Simulation summary

[harmonic transition-state theory on optB88-vdW//rev-vdW-DF2] reaction Co(tmeda)Cl2* → CoCl2* + tmeda* on Co/Si-terminated CoSi(100) precovered with 20.5 Co per nm², 1.56 nm² cell, tmeda: tetramethylethylenediamine (remark: the same calculation in rev-vdW-DF2 missed its lab check on clean surfaces' barriers; an adsorbed state may be short-lived; it may split as it lands; only an estimate, as no saddle converged; may be too fast, as any rise to the separated fragments isn't counted): log10 of the rate constant of the forward reaction in s⁻¹ at 200 °C = 11.9, log10 of the rate constant of the forward reaction in s⁻¹ at 300 °C = 12.3, log10 of the rate constant of the forward reaction in s⁻¹ at 400 °C = 12.6
[PBEsol ΔSCF on r2SCAN+rVV10 geometries] bare monoclinic ZrO2(001), surface Zr atom (bonded to 5 O, and to O of the adsorbate; 1.2 Å below the adsorbate-free surface's top heavy atom; one of 2 alike) beside reacted MoO2Cl2 (split into ClMoO2 (on O and Zr) and Cl (on Zr)), coverage 0.93 per nm² (remark: its lab check passed, but had no case like this; the surface is metastable, as it has a lower form; its calibration, in a metal, may not carry over; other products may be lower; less sure for a transition metal in a compound): EB(Zr 3d5/2) (adsorbate-free surface E_vac = 0, calibrated to one experimental line) = 186.93 eV
[r2SCAN+rVV10] one Ti adatom at the A step of Ag(111), the step with a square microfacet (remark: this method missed its lab check on metal adatoms; the adatom is metastable, as it's lower once it enters or rearranges the surface): adsorption energy at the step foot, relative to the free atom (negative = bound) = -3.341 eV
[RPBE] cubic yttrium(III) oxide [Ia-3, cubic], bixbyite-type structure, in shear on (011) along [100], other stresses relaxed: true shear stress at a shear strain of 21% = 12.1 GPa, true shear stress at a shear strain of 22% = 12.3 GPa, true shear stress at a shear strain of 22.8% = 12.1 GPa, true shear stress at a shear strain of 23.2% = 11.9 GPa, true shear stress at a shear strain of 23.6% = 11.7 GPa, true shear stress at a shear strain of 24.5% = 11.2 GPa
[r2SCAN meta-GGA] interstitial hydrogen in amorphous indium gallium magnesium oxide (In:Ga:Mg = 1:1:1), charge -1, with H bonded to In at 1.82 Å, In at 2.07 Å, and 2.56 Å from the nearest O (remark: a learned potential made the glass; this method's wavenumbers just missed their lab check): highest harmonic vibrational frequency of H = 1562 cm^-1, net atomic charge of H from Bader analysis = -0.46 e
[PBE0-D3(BJ)//ωB97X-D3(BJ)] gas-phase electron-impact dissociative ionization BCl₂(NiPr₂) + e⁻ → NiPr₂⁺ (rearranged) + BCl₂ + 2e⁻ (remark: not checked against measurements): thermochemical reaction threshold ΔE(0 K) = 9.68 eV
[DD-RSH-CAM] orthorhombic Sb2Se3 [Pnma], Pd on Sb's site, on the 4c site with 5 Se neighbours at a mean 2.84 Å: most positive stable charge state = 1 e
[r2SCAN ΔSCF on HSE06 geometries] SiO₂/4H-SiC stack with (0001) and (000-1) interfaces, O atom (bonded to 3 Si at 1.82 to 1.90 Å; 2.6 Å from the defect's centre; 0.4 Å into the 4H-SiC from the interface at the C face (000-1) of 4H-SiC) at a Si vacancy (charge +2; 1.4 Å into the 4H-SiC from the interface at the C face (000-1) of 4H-SiC) in a stack (remark: atoms' shifts narrowly missed their lab check; one small model of the interface; atoms move off their sites; includes this model's interface dipole): O 1s CLS vs. mean BE inside defect-free a-SiO₂ = 2.00 eV
[PBEsol on HSE06 geometries] ordered Hf₀.₅Zr₀.₅O₂ [Pc, monoclinic], Si–La defect pair (Si(Hf)–La(Zr)), polar orthorhombic phase, Hf and Zr in alternate (001) planes, charge 0, spin 1/2, about C1 symmetry, nucleus: Zr with 7 O at 2.03 to 2.41 Å, 2.05 Å from the atom with the most spin (remark: a lower, rearranged state exists): local spin population from Voronoi analysis = -0.005 electrons
[optB88-vdW//rev-vdW-DF2] bond scission in Ir(CH₂CHCH₂)₃* to give Ir(CH₂CHCH₂)₂* and CH₂CHCH₂* on Ir(211) with a pre-existing CO adlayer of density 7.7 nm⁻², 1.82 nm² cell (remark: the same calculation in rev-vdW-DF2 missed its lab check on clean surfaces' barriers): reaction barrier measured from the adsorbed reactant = 0.43 eV, ΔEa,app (covered − clean), with gas-phase reference states = 2.97 eV
[r2SCAN meta-GGA] alpha-quartz silicon dioxide [P3₂21, trigonal], H–Zr defect pair (Hᵢ–Zr(Si)), net spin 1 μB at charge 0 and 0 μB at charge -1, in a metastable form at charge -1 (remark: one charge is never the lowest (negative U); such energies were too low in their lab check): vertical photoionization energy for electron emission from charge state -1 = 4.82 eV, Eem for hole capture at q = -1 (vertical, if radiative) = 1.78 eV
[PBEsol on HSE06 geometries] anatase titania, Sc substituting for Ti, charge 0, spin 1/2, about C2v symmetry, nucleus: Ti with 6 O at 1.83 to 2.09 Å, 2.09 Å from the atom with the most spin, mean of 2 alike (remark: a lower, rearranged state exists): isotropic part of the ⁴⁷Ti hyperfine tensor = 2.42 MHz, ⁴⁷Ti anisotropic hyperfine coupling b (A∥ = a + 2b) = -0.11 MHz, nuclear quadrupole coupling constant CQ of ⁴⁷Ti = 19.4 MHz, local spin population from Voronoi analysis = -0.020 electrons
[r2SCAN meta-GGA] Ag on Al sites at the (211) twin boundary in θ-CuAl₂, substituting for Al 0.7 Å from the boundary plane, one solute atom per 0.74 nm² (remark: not checked against measurements): impurity segregation energy with respect to a substitutional lattice site in bulk CuAl₂ (negative if bound) = -0.38 eV
[rev-vdW-DF2] AlH(CH₃)₂(a) → AlH(CH₃)(a) + CH₃(a) on Al-terminated Al₃Ta(110) with 8.6 adsorbed CH₃ per nm², 1.4 nm² cell (remark: this method missed its lab check on clean surfaces' barriers; the layer has a lower arrangement that the search missed; the surface itself rearranges; the layer rearranges into a higher form than its reference, and a lower one may exist; any barrier to entering the layer is left out; only an estimate, as no saddle converged; a reactant or product has no intact minimum): apparent activation energy relative to the gas-phase reactant = 0.06 eV
[r2SCAN+rVV10 with HSE06 band edges] cubic ordered AlSb₀.₇₅As₀.₂₅ [P-43m, cubic], interstitial Si atom, an ordered alloy (remark: a lower state may be missing): most positive stable charge state = 2 e, lower end of the stable charge-state range = 0.00 e
[r2SCAN+rVV10] Ru(0001) slab with H adatoms in threefold fcc sites at full monolayer coverage, C atom (in a molecule with no bond to the surface; bonded to 3 H and N; one of 4 alike) of intact adsorbed SiMe2(NMe2)2, coverage 0.99 per nm² (remark: at best metastable, as a reacted form is lower): shortest C–H bond length = 1.09 angstrom, C-H bond length (max) = 1.10 angstrom, length of the C–N bond = 1.46 angstrom, height z (z = 0 at the top heavy atom of the adsorbate-free surface) = 3.6 angstrom
[r2SCAN ΔSCF on r2SCAN+rVV10 geometries] GaAs(100)-(2×2), ending in As dimers with one H each, N atom (in C5H16NSi, which has no bond to the surface; bonded to H, 2 C and Si) of reacted SiMe3(NMe2) (turned into C5H16NSi (with H from the slab, with no bond to the surface)), coverage 0.78 per nm² (remark: its lab check passed, but had no case like this; other products may be lower): EB(N 1s) (adsorbate-free surface E_vac = 0, calibrated to one experimental line) = 406.10 eV
[r2SCAN-D4//ωB97X-D3(BJ)] gas-phase protolysis Pt(CH2CHCH2)2 + CH3C(O)OH → Pt(CH2CHCH2)(CH3C(O)O) + CH3CHCH2 (remark: the same calculation in ωB97M-V missed its lab check on activation energies; part of the path wasn't followed, so the barrier may be higher): ΔH‡(298 K) relative to separated reactants on the singlet surface = 27.5 kJ/mol
[RPBE on rescaled PBEsol geometries] cubic copper [Fm-3m, cubic], solute element Au at the (111)-oriented free surface, unreconstructed, with the A step (close-packed, with a square microfacet), on the vicinal (557) surface with terraces 12.4 Å wide, one Au per 7.6 Å of step, relative to Au in place of a top-layer Cu atom in the terrace's middle (remark: not checked against measurements): relative energy of the solute on a step-edge Cu lattice site = -0.05 eV, relative energy of the solute on a first-layer Cu lattice site at the base of the step = 0.08 eV, site energy of the solute adsorbed at the step, with a bulk reservoir for the extra copper atom = 0.09 eV, terrace adatom site energy E_site (bulk reference for the extra host Cu atom) = 0.54 eV
[RPBE ΔSCF on r2SCAN+rVV10 geometries] bare (111)-oriented rhodium surface, Cl atom (in Cl2MoO; bonded to Mo) of reacted MoOCl4 (split into Cl2MoO (on Rh) and 2 × Cl (on Rh)), coverage 1.01 per nm² (remark: not checked against measurements; other products may be lower): BE(Cl 2p3/2) + Φ(adsorbate-free surface) − BE(Cl 2p3/2, Cl bonded to Mo in MoOCl₄ gas) = -2.48 eV
[optB88-vdW//rev-vdW-DF2] RuCl₂(CO)₃ + AlH₃ → RuCl(CO)₃ + AlH₃Cl reaction with all species adsorbed on Al/Ru-terminated RuAl(110) (remark: the same calculation in rev-vdW-DF2 missed its lab check; a much lower path may exist; the path's real top is probably higher; only an estimate, as no saddle converged): energy barrier measured from the isolated adsorbed reactants = 2.02 eV
[LAK on r2SCAN geometries] a-InGaO (In:Ga = 1:5), O atom (bonded to 3 Ga at 1.80 to 2.01 Å), defect-free, quenched sample 5 (remark: such values missed their lab check; a learned potential made the glass): C_Q (e²qQ/h) of ¹⁷O = 5.09 MHz
[rev-vdW-DF2] substitutional C on one Al site 2.9 Å below the Al-terminated NiAl(100) surface (remark: metastable, as a structure with a displaced host atom lies lower): vertical position of C above the clean surface's outermost atoms = -3.50 angstrom, Δr(C) relative to the lattice site = 0.72 angstrom, distance between C and the closest Ni atom = 2.00 angstrom, distance between C and the closest Al atom = 2.30 angstrom, QTAIM charge of C = -0.95 e, maximum displacement of the host atoms = 0.89 angstrom
[HSE06 on r2SCAN geometries] amorphous In-Ga-Zn oxide (In:Ga:Zn = 5:1:6), Ga atom (bonded to 5 O; 3.39 Å from the defect) at an O vacancy holding one H (charge -1; as H on metal; the missing O was bonded to 2 In and 2 Zn; nearest metals Zn at 1.8 Å, In at 1.9 Å, In at 1.9 Å, Zn at 2.5 Å and Zn at 3.1 Å) (remark: such values missed their lab check; a learned potential made the glass; the structure isn't a minimum in HSE06; metals trap two of the electrons, and in HSE06 such forms are almost never as stable as charge +1): C_Q (e²qQ/h) of ⁷¹Ga = -27.3 MHz